Computed values

metal–insulator–metal stack (P42/nmc HfO2 (100) film, TaN (111) electrodes with Ta termination, short-circuited), 8 cation monolayers, lattice of the polar phase, pc indices, fourfold axis in the plane, pointing along the polar phase's long axis, NaCl-structure TaN pseudomorphically strained to the film, abrupt interfaces, one domain / LDA on r2SCAN+rVV10 geometries (remark: not checked against measurements; an electrode reconstructed; an electrode reconstructed in the reference capacitor) / energy relative to the same capacitor with a polar film: 108 meV per formula unit / part of the energy relative to the polar capacitor that comes from the two interfaces and the field: 0.27 J/m²
Mn monomer on W(211) / r2SCAN+rVV10 (remark: this method missed its lab check on barriers; the slab's magnetism may be an artefact) / hopping diffusion barrier in the easiest direction: 0.388 eV / hopping diffusion barrier in the second easiest direction: 1.362 eV / barrier for exchange with a surface atom: 2.353 eV
a-Ga2O3, O atom (bonded to 3 Ga; 2.41 Å from the defect) at an O vacancy (charge 0; the missing O was bonded to 3 Ga; nearest metals Ga at 1.4 Å, Ga at 1.8 Å, Ga at 2.2 Å, Ga at 2.8 Å and Ga at 3.0 Å) / DFT (r2SCAN) (remark: not checked against measurements; a learned potential made the glass; with the core hole its sign may differ) / initial-state O 1s binding-energy shift (relative to its element's mean in the defect-free film): 0.35 eV / initial-state O 1s binding-energy shift (relative to the same atom without the defect): 0.53 eV
cubic Ni3Si (trinickel silicide) (Pm-3m, #221), Hf dopant on a Si site / PBEsol on r2SCAN geometries (remark: not checked against measurements) / solution energy (against bulk Hf and bulk Si): 0.67 eV
the aqueous cleavage of the Si-C bond of Si(OH)3-CH3 (a cluster model of a low-k organosilicate) by acid hydrolysis with H3O⁺, 1 further explicit water, etchant at 1 mol/L, an alternative to the lowest path found, direct path with no adduct / r2SCAN-D4/SMD//B3LYP-D4 (remark: this method missed its lab check; with so few waters the barrier may be far off) / Gibbs energy barrier at 25 °C (largest rise from the reactants or any minimum reached first): 158.8 kJ/mol
Si(100)-(2×1), with one H on each dimer atom, etch step (*Si)2(*SiH)SiH + F2(g) → (*Si)2SiHF + *SiHF (F2 breaking the Si-Si dimer bond; biaxially strained by -2%), 1.14 nm² cell / HSE06-D3(BJ)//r2SCAN+rVV10 (remark: its k-points omit Γ, so the gap may be too wide; the molecule's second half may instead land elsewhere or escape) / calculated gap of the thin slab with its surface states (with the products adsorbed): 2.07 eV
SiHN(CH3)2(a) → N(CH3)2(a) + SiH(a), Ti5Si3(0001), Si/Ti termination / harmonic transition-state theory on r2SCAN+rVV10//rev-vdW-DF2 (remark: the same calculation in rev-vdW-DF2 missed its lab check on barriers; run without spin, with rev-vdW-DF2's change with spin added; the program warned about an electronic state) / log10 of the forward rate constant in s⁻¹ (200 °C): 2.1 / log10 of the forward rate constant in s⁻¹ (300 °C): 4.2 / log10 of the forward rate constant in s⁻¹ (400 °C): 5.6 / log10 of the backward rate constant in s⁻¹ (300 °C, per site at unit coverages): 3.1
BaF2(111), reaction Ba* + 2 F* + 2 HNMe2(g) → Ba vacancy + Ba(NMe2)2(g) + 2 HF(g) at a top Ba atom (originally bonded to 7 F), 1.48 nm² cell / ωB97M-V//r2SCAN+rVV10 (remark: r2SCAN+rVV10 missed its lab check on which materials etch) / overall reaction energy per atom removed: 9.66 eV
tetragonal SrTiO3 (I4/mcm), Tc on Ti's site, net spin 3 μB at charge 0 and 2 μB at charge -1 / DFT (r2SCAN) (remark: one charge would lose its carrier to a band; depends on the cell's size; may include a distortion of the host itself) / mass-weighted displacement ΔQ between the charge states (0/-1): 1.90 amu^½ Å / largest displacement of an atom between the charge states (0/-1): 0.07 Å
reaction in which H3PO4 cleaves the B–O bond of the borosilicate glass model fragment B(OH)2-OSi(OH)3 in an aqueous medium, 4 additional explicit H₂O, etchant at 1 mol L⁻¹, associative reaction path / ωB97M-V/SMD//B3LYP-D4 (remark: this method missed its lab check) / electronic energy of the product complex relative to the separated reactants: -36.9 kJ/mol
monoclinic hafnium(IV) oxide (P2_1/c, #14), complex formed by a Ca dopant on a Hf site and a Ta dopant on a Hf site, charge 0, spin 1/2, about C1 symmetry, nucleus: Hf with 7 O at 1.97 to 2.38 Å, 2.11 Å from the atom with the most spin / r2SCAN on HSE06 geometries (remark: this charge is never the stable one; the isotropic part lacks core polarization) / isotropic ¹⁷⁷Hf hyperfine coupling a: -20.4 MHz / axial ¹⁷⁷Hf hyperfine coupling b (A∥ = a + 2b): 1.76 MHz
amorphous In-Ga-Zn oxide (In:Ga:Zn = 3:2:1), O atom (bonded to 4 In; 3.24 Å from the defect) at interstitial H (charge -1; as H on metal; nearest metals In at 1.8 Å, Zn at 2.1 Å, Ga at 2.7 Å, Zn at 3.1 Å and Ga at 3.5 Å) / LAK on r2SCAN geometries (remark: such values missed their lab check; a learned potential made the glass; usually not the lowest form at this charge) / quadrupole coupling C_Q of ¹⁷O: -1.60 MHz
hydroxylated wurtzite ZnO(0001), with 5.6 bridging OH per nm², surface O atom (bonded to H and 2 Zn; accepting an H bond from O; 0.2 Å above the adsorbate-free surface's top heavy atom) beside the adsorbed product of the step O-H* + InEt3 → O-InEt2* + C2H6, coverage 0.92 per nm² / PBEsol ΔSCF on r2SCAN+rVV10 geometries (remark: its lab check passed, but had no case like this; the slab has an unscreened polarization field; the slab's own field lowers the top's lines by roughly 0.2 eV against the substrate's; the product may have lower forms) / core-level O 1s binding energy (from the vacuum level of the adsorbate-free surface, calibrated to one measured line): 534.52 eV / core-level O 1s binding-energy shift (relative to the substrate's own line): 1.00 eV
hydrogenated a-SiC containing 42 atom % H (Si40C44H60 supercell), reaction Si-H + H2S → Si-SH + H2 of one molecule with one Si-H bond, scissile bond 1.49 Å, one site picked for low product energy, Si reaction center bound to 1 H and 3 C, departing H bound to 1 Si / r2SCAN+rVV10 (remark: this method missed its lab check on reaction energies; the glass is a bond-switching model) / reaction energy (from the free gas and the empty glass, with the by-product removed to the gas, negative if favourable): -0.75 eV
monoclinic B4C (tetraboron carbide) (Cm, #8), Bi dopant on a C site, 2a site, 6-fold coordinated by B, average neighbour distance 1.74 Å, at the chemical potentials giving the lowest formation energy, μ_Bi = 0 eV and μ_C = -0.55 eV referenced to the elements / r2SCAN with HSE06 band edges (remark: not converged with the cell's size; the defect may not keep this charge in a larger cell; not checked against measurements) / formation energy with Fermi level at valence band top (charge +2): 6.78 eV
InP (indium monophosphide), Ni dopant on an In site, total magnetic moment 3 μB for q = 0 and 2 μB for q = -1 / HISS (remark: a lower electronic state was found; such values missed their lab check) / vertical emission energy if radiative (electron capture at charge 0): 1.51 eV / vertical photoionization energy (hole release from charge 0): 0.22 eV
sapphire (aluminum(III) oxide), As dopant on an Al site, total magnetic moment 0 μB for q = +2 and 1 μB for q = +1 / HISS (remark: one charge is never the lowest (negative U)) / mass-weighted displacement ΔQ between the charge states (+2/+1): 1.70 amu^½ Å / largest displacement of an atom between the charge states (+2/+1): 0.18 Å
Al(CH3)3 on I-precovered (6.6 nm⁻²) Al-terminated γ-TiAl(110), A = 1.37 nm² / rev-vdW-DF2 (remark: the surface itself rearranges; may include a further rebuilding of the surface) / longest Al-C bond length within the adsorbate: 1.98 Å
surface step chd* → cyclo[CH2CHCHCHCHCH]* + H* on the Ru(0001) surface carrying 2.9 preadsorbed PF3 per nm², 1.02 nm² cell, chd: 1,3-cyclohexadiene / rev-vdW-DF2 / C-H distance in the transition state (breaking bond): 1.42 Å / magnitude of the transition state's imaginary frequency (rigid slab): 651 cm-1 / net Bader charge on the adsorbate in the transition state: -0.20 e / zero-point correction to the forward barrier: -0.12 eV
amorphous oxide with a metal composition of In:Ga:Zn = 3:1:2, O atom (bonded to 1 In and 2 Ga; 3.02 Å from the defect) at interstitial H (charge +1; as a hydroxyl; nearest metals Zn at 2.3 Å, Zn at 2.5 Å, Zn at 2.8 Å, Ga at 3.1 Å and Zn at 3.1 Å) / DFT (r2SCAN) (remark: such values missed their lab check; a learned potential made the glass) / quadrupole coupling C_Q of ¹⁷O: 5.33 MHz / field-gradient asymmetry η: 0.75
polar orthorhombic (Pca21) Hf0.75Zr0.25O2 with Sr on 3.12% of the cation sites and compensating vacancies on 1.56% of the O sites, no applied stress, one quasirandom Hf23Zr8SrO63 supercell, single-domain homogeneous reversal by way of the T phase (P4_2/nmc) / DFT (r2SCAN) (remark: not checked against measurements) / switching barrier: 65.2 meV per formula unit / energy of the reversed state relative to the start, with the dopants left in place: 27.4 meV per formula unit / spontaneous polarization (half the charge switched along c): 47.5 μC/cm²
ZnSnO3 (amorphous), reaction Sn-O + NH3 → Sn-NH2 + H-O of one molecule with one Sn-O bond, reaction at one typical 2.03 Å bond, where the attacked Sn has 6 O ligands and the departing O binds 1 Zn and 2 Sn at 106° and 128° to that bond / r2SCAN+rVV10 (remark: barely checked against measurements; a learned potential made the glass; other bonds change too; probably about 0.2 eV too low, to judge by coupled cluster on molecules; the search is unsure in glasses with a metal; the energy may include a settling of the glass; a higher saddle may lie on the way) / transition-state energy (relative to the free gas and the empty glass): 2.53 eV
Ge (germanium), interstitial P, q = -1 / hybrid DFT (HSE06) (remark: rough, as its electronic state depends on the k-points; rough, as an atom is too loosely held to be harmonic) / on-site force constant of P (softest direction): 1.5 eV/Å² / on-site force constant of P (intermediate direction): 10.5 eV/Å² / on-site force constant of P (stiffest direction): 21.9 eV/Å²
HfZrO4 (Pc), W on Hf's site next to Y on Hf's site, polar orthorhombic phase, Hf and Zr in alternate (001) planes, charge -1, spin 1, about C1 symmetry, nucleus: O with 1 W at 2.10 Å, 2 Zr at 2.17 to 2.25 Å and 1 Hf at 2.23 Å, 2.1 Å from the atom with the most spin / hybrid DFT (HSE06) / isotropic ¹⁷O hyperfine coupling a: 1.35 MHz / axial ¹⁷O hyperfine coupling b (A∥ = a + 2b): 1.97 MHz / quadrupole coupling eQVzz/h of ¹⁷O: 1.55 MHz / field-gradient asymmetry η: 0.85 / net spin on the atom (in its Voronoi cell): 0.060 electrons / net p spin on the atom (in its PAW sphere): 0.013 electrons
gaseous GaHEt2, name: diethylhydridogallium / G0W0@ωB97X-D3(BJ)//ωB97X-D3(BJ) / binding energy of occupied level 1 (counted from the highest, with levels of like energy grouped): 9.4 eV
parallel heterobilayer of MgBr2 on GaSe with AbbA CaB stacking, stacking written from the bottom layer up, anion sites capitalized, lattice mismatch fully accommodated by strain / optB86b-vdW (remark: not checked against measurements) / electrostatic potential step (vacuum above minus below): 128.0 mV / interlayer shear mode of rigid layers: 13.8 cm-1 / interlayer breathing mode of rigid layers: 28.0 cm-1
OH-terminated α-cristobalite SiO2(101) with 4.9 single Si-OH groups per nm², band of the O-H stretch of weakly hydrogen-bonded OH bonded to Si (one mode per cell) at the reacting site after the step O-Hf(OMe)3* + H2S → O-Hf(OMe)2(SH)* + MeOH (earlier: Hf(OMe)4 monomer binds at O-H and loses OMe as MeOH), simulation cell of 1.6 nm² / DFT (PBEsol) (remark: not checked against measurements; the product may have lower forms) / infrared intensity (per cell, field normal to the surface): 280 km/mol
cubic Dy2O3 (dysprosium sesquioxide) (Ia-3, #206), interstitial Ti, optimal growth conditions for doping, Ti at 0 eV on a chemical-potential scale where the pure element is 0 / r2SCAN with HSE06 band edges (remark: a lower state may be missing; an unsure finite-size correction; the guest's 4f shell is frozen; not checked against measurements) / formation energy with Fermi level at valence band top (charge +4): -10.80 eV / formation energy with Fermi level at valence band top (charge +3): -8.21 eV / formation energy with Fermi level in mid gap: -0.04 eV
an N dangling bond (backed by three Ga) with added F near the interface of Si3N4 on the polar faces of Al0.25Ga0.75N, 1.0 Å into the Al0.25Ga0.75N from interface 2, the N face, (000-1), of Al0.25Ga0.75N against Si3N4 / hybrid DFT (HSE06) (remark: one site in one model; the passivant doesn't stay bonded at the defect; the defect moves or rebonds away from this site; its depth differs with its charge) / net spin moment (charge state -1): 1 μB / length of the F atom's shortest bond, to Si (charge state -1): 1.704 Å / intrinsic atomic orbital (IAO) charge of the F atom (charge state -1): -0.56 e / largest Hirshfeld spin of one atom, on N (charge state -1): 0.73 μB
4H-carborundum, complex formed by a C self-interstitial and interstitial O, M_tot = 0 μ_B at q = 0, M_tot = 1 μ_B at q = -1, metastable state at q = 0 / DD-r2SCAN (remark: such values missed their lab check) / relaxation energy (charge 0, from the geometry of charge -1): 0.49 eV / Huang Rhys factor (charge 0, from the geometry of charge -1): 6.1 / effective phonon energy (charge 0, along the 0/-1 configuration coordinate): 75 meV / relaxation energy (charge -1, from the geometry of charge 0): 0.51 eV / Huang Rhys factor (charge -1, from the geometry of charge 0): 6.0 / effective phonon energy (charge -1, along the 0/-1 configuration coordinate): 79 meV
β-Si3N4(0001) with 6.0 NH2 and 6.0 NH per nm², C atom (in a molecule with no bond to the surface; bonded to 3 H and N; one of 8 alike) of intact adsorbed Sn(NMe2)4, coverage 0.67 per nm² / PBEsol ΔSCF on r2SCAN+rVV10 geometries (remark: its lab check passed, but had no case like this) / core-level C 1s binding energy (from the vacuum level of the adsorbate-free surface, calibrated to one measured line): 290.42 eV
reaction Ir(CH2CHCHCH2)(Cp)* → Ir(CH2CHCHCH)(Cp)* + H* on Ir(100) / rev-vdW-DF2 (remark: this method puts whole depositions too far uphill) / reaction energy (each species adsorbed separately): -3.77 eV